Crystal & Space group & Theory & Remark & Result \\
\hline
Cs4Co3F10 & P-1 & r²SCAN+U & - & shortest Co–F distance 1.95 Å; shortest Cs–F distance 2.93 Å \\
Hf3TiAl8 & R3m & DFT (r2SCAN) & metallic, and in good metals electrons carry most of the heat & Pugh ratio (K/G) 1.19; compressional wave velocity 6.38 km/s; transverse acoustic velocity 4.02 km/s; average sound speed v_avg 4.42 km/s; Debye temperature T_D 514 K; κ_min 1.2 W m-1 K-1 \\